NbWS3Te (#156), biaxially strained by -2% in the (0001) plane
functional: PBE+D3(BJ)
DOS within ~0.2 eV of E_F: 0.429 states/eV per atom
mean in-plane stress σ_∥ (positive = tensile): -3.821 GPa

MnFePt6 (#123)
functional: PBE
DOS within ~0.2 eV of E_F: 0.835 states/eV per atom
spin polarization near the Fermi level: 1.63 %
largest on-site spin moment: 3.821 μ_B

Hf2Ta (#164), pressurized to 1 GPa
functional: PBEsol
DOS within ~0.2 eV of E_F: 1.362 states/eV per atom

HfZr2CrN4 (#12), at the lattice parameters of HfZr2TiN4
functional: SCAN
DOS within ~0.2 eV of E_F: 0.312 states/eV per atom
spin polarization near the Fermi level: -1.06 %
largest on-site spin moment: 2.517 μ_B

MnCoNi2 (#47), under biaxial strain of -2.4% in the (001) plane, other dimensions fixed
functional: PBE
remark: not the ground state
DOS within ~0.2 eV of E_F: 1.079 states/eV per atom
mean carrier speed at the Fermi energy: 2.337 10⁵ m/s
spin polarization near the Fermi level: -5.22 %
largest on-site spin moment: 2.895 μ_B
strain energy per atom: 16.35 meV per atom
mean in-plane stress σ_∥ (positive = tensile): -9.723 GPa

Au2In5 (I4/mmm), at 8 GPa
functional: TPSS
DOS within ~0.2 eV of E_F: 0.407 states/eV per atom

Cd3SeTe2 (#164), pressurized to 1.5 GPa
functional: PBEsol
remark: doubtful
DOS within ~0.2 eV of E_F: 0.345 states/eV per atom

LaNi2Si (#166), +3.38% [0001]/[11-20] shear strain
functional: SCAN
DOS within ~0.2 eV of E_F: 0.584 states/eV per atom
mean carrier speed at the Fermi energy: 4.729 10⁵ m/s

TiTaAlC (#164), biaxially strained by -1.5% in the (0001) plane
functional: rev-vdW-DF2
DOS within ~0.2 eV of E_F: 0.265 states/eV per atom

PdNiSi2 (#31), +5.4% [001]/[100] shear strain
functional: PW91
DOS within ~0.2 eV of E_F: 0.320 states/eV per atom

CoNi (P2/m)
functional: r2SCAN
DOS within ~0.2 eV of E_F: 0.942 states/eV per atom
spin polarization near the Fermi level: -72.00 %
largest on-site spin moment: 1.896 μ_B
expt.: CoNi (Fm-3m): ordered moment = 1.8 μB (for Co, neutron diffraction)

ZrNiGe2 (#31), biaxially strained by -2% in the (010) plane
functional: PBEsol
DOS within ~0.2 eV of E_F: 0.373 states/eV per atom
strain energy per atom: 8.777 meV per atom
mean in-plane stress σ_∥ (positive = tensile): -4.329 GPa

C15 MgCu2, pressurized to 5 GPa
functional: PBE
DOS within ~0.2 eV of E_F: 0.409 states/eV per atom

Mn2Ir3Au3 (#115)
functional: LDA (VWN)
DOS within ~0.2 eV of E_F: 0.868 states/eV per atom
spin polarization near the Fermi level: 43.99 %
largest on-site spin moment: 3.665 μ_B

VAlO3 (#161), NSP calculation
functional: r2SCAN
DOS within ~0.2 eV of E_F: 0.969 states/eV per atom

GaBSb2 (#156)
functional: revPBE
DOS within ~0.2 eV of E_F: 0.073 states/eV per atom